Simulation summary

Formula & Symmetry & Method & Bulk modulus [GPa] \\
\hline
Sr7Al6ZrO18 & R-3 & r2SCAN & 152 \\